DFT results

[r2SCAN on r2SCAN+rVV10 geometries] amorphous HfO2 with 6.7 F atoms/nm², C atom (in CHO2; bonded to H and 2 O) of reacted HCOOH (split into CHO2 (on Hf) and H (on O)), coverage 0.84 per nm² (remark: one small patch, and a learned potential made the glass; the surface is metastable, as it has a lower form; other products may be lower): initial-state Bader charge of C (no core hole) = 1.67 e
[r2SCAN on r2SCAN+rVV10 geometries] bare Ru(0001), C atom (in C14H18Ru; bonded to 3 C and Ru) of reacted Ru(EtCp)2 (rearranged), coverage 0.99 per nm² (remark: other products may be lower): initial-state Bader charge of C (no core hole) = -0.09 e
[r2SCAN on r2SCAN+rVV10 geometries] dimerized Si(100) (2×1) with a monolayer of Cl, one on each dimer atom, C atom (bonded to 3 H and Al; one of 2 alike) of intact adsorbed AlHMe2, coverage 0.85 per nm² (remark: at best metastable, as a reacted form is lower): initial-state Bader charge of C (no core hole) = -0.75 e, Bader atomic charge q(C) in the core-hole final state, hole charge counted = -1.34 e, adsorbate's uptake of Bader electrons in response to core ionisation (overstates the charge transfer) = 0.10
[r2SCAN on r2SCAN+rVV10 geometries] amorphous SiO2 after drying, with 1.4 free OH/nm² and exposed, strained Si centers, C atom (bonded to N and 3 C; one of 2 alike) of intact adsorbed SiH2(NHtBu)2, coverage 0.69 per nm² (remark: one small patch, and a learned potential made the glass; the surface is metastable, as it has a lower form): initial-state Bader charge of C (no core hole) = 0.40 e, Bader atomic charge q(C) in the core-hole final state, hole charge counted = -0.70 e, adsorbate's uptake of Bader electrons in response to core ionisation (overstates the charge transfer) = 0.09, highest minus lowest initial-state C 1s core-level shift (CLS) among like atoms = 0.30 eV
[r2SCAN on r2SCAN+rVV10 geometries] clean Ir(111) surface, C atom (in C5H5Mg; bonded to H, 2 C and Mg; one of 5 alike) of reacted MgCp2 (split into C5H5Mg (on Ir) and C5H5 (on Ir)), coverage 0.98 per nm² (remark: other products may be lower): initial-state Bader charge of C (no core hole) = -0.23 e
[r2SCAN on r2SCAN+rVV10 geometries] pristine (10-10) facet of β-phase Si3N4, C atom (in CH3; bonded to 3 H, and to Si of the surface; one of 2 alike) of reacted AlMe3 (split into CH3Al (on N) and 2 × CH3 (on Si)), coverage 0.76 per nm² (remark: other products may be lower): initial-state Bader charge of C (no core hole) = -0.81 e, Bader atomic charge q(C) in the core-hole final state, hole charge counted = -1.43 e, adsorbate's uptake of Bader electrons in response to core ionisation (overstates the charge transfer) = 0.21, highest minus lowest initial-state C 1s core-level shift (CLS) among like atoms = 0.12 eV
[r2SCAN on r2SCAN+rVV10 geometries] hydroxyl-covered monoclinic ZrO2(-111) with a bridging OH density of 4.5 × 10¹⁴ cm⁻², C atom (bonded to H, N and 2 C; C-N 1.47 Å, C-C 1.54 Å) of intact adsorbed SiH3(NiPr2), coverage 0.75 per nm² (remark: a bond of the surface opens): initial-state Bader charge of C (no core hole) = 0.43 e, Bader atomic charge q(C) in the core-hole final state, hole charge counted = -0.69 e, adsorbate's uptake of Bader electrons in response to core ionisation (overstates the charge transfer) = 0.14
[r2SCAN on r2SCAN+rVV10 geometries] bare Cu(111), C atom (bonded to 3 H and C; one of 6 alike) of intact adsorbed SiH2(NHtBu)2, coverage 0.67 per nm²: initial-state Bader charge of C (no core hole) = 0.04 e, highest minus lowest initial-state C 1s core-level shift (CLS) among like atoms = 0.38 eV
[r²SCAN] 4H-carborundum, beryllium–boron complex (Be_{Si}–B_{Si}), 4H polytype, charge -1, on the Si site with 4 C at 1.89 to 1.90 Å, atom: C with 1 B at 1.61 Å and 2 Si at 1.90 Å, 1.6 Å from the defect: ground-state partial charge on carbon from Bader analysis = -1.96 e
[r2SCAN on r2SCAN+rVV10 geometries] hydroxyl-covered (0001) face of alpha-Al2O3 bearing 15.3 bridged OH groups per square nanometre, C atom (in a molecule with no bond to the surface; bonded to 2 O and C) of intact adsorbed EtCOOH, coverage 0.73 per nm² (remark: less sure, as electrons probably drifted into a level that the hole pulls down): Bader atomic charge q(C) in the core-hole final state, hole charge counted = 0.47 e, adsorbate's uptake of Bader electrons in response to core ionisation (overstates the charge transfer) = 0.14
[r2SCAN on r2SCAN+rVV10 geometries] clean Al(111) surface, C atom (in C6H5CoO; bonded to H, 2 C and Co; one of 5 alike) of the adsorbed product of the step CoCp(CO)2 → Co(C5H5)(CO)* + CO*, coverage 0.91 per nm² (remark: the product may have lower forms; a charge-transfer final state, so the main line may lie higher): Bader atomic charge q(C) in the core-hole final state, hole charge counted = -1.24 e, adsorbate's uptake of Bader electrons in response to core ionisation (overstates the charge transfer) = 0.72
[r2SCAN on r2SCAN+rVV10 geometries] bare Cu2O(111) surface, C atom (bonded to H and 2 C; one of 3 alike) of intact adsorbed pyridine, coverage 0.81 per nm² (remark: another termination may be more stable; the surface is metastable, as it has a lower form; includes a rearrangement of the slab; less sure, as electrons probably drifted into a level that the hole pulls down): Bader atomic charge q(C) in the core-hole final state, hole charge counted = -1.24 e, adsorbate's uptake of Bader electrons in response to core ionisation (overstates the charge transfer) = 0.29
[r2SCAN on r2SCAN+rVV10 geometries] bare TiN(100) surface, C atom (in C4H10N; bonded to 3 H and C; one of 3 alike) of the adsorbed product of the step SiH2(NHtBu)2 → SiH2(NHtBu)* + NHtBu*, coverage 0.86 per nm² (remark: the program warned about the relaxation's electronic state; the product may have lower forms; the hole is probably overscreened in this small cell): Bader atomic charge q(C) in the core-hole final state, hole charge counted = -1.10 e, adsorbate's uptake of Bader electrons in response to core ionisation (overstates the charge transfer) = 0.63
[r2SCAN on r2SCAN+rVV10 geometries] bare AlN(10-10) surface, C atom (in C4F3; bonded to F and C, and to N of the surface) of reacted hexafluorobutadiene (split into 3 × F (on Al) and C4F3 (on Al and N)), coverage 1.08 per nm² (remark: other products may be lower; less sure, as electrons probably drifted into a level that the hole pulls down): Bader atomic charge q(C) in the core-hole final state, hole charge counted = 0.26 e, adsorbate's uptake of Bader electrons in response to core ionisation (overstates the charge transfer) = 1.31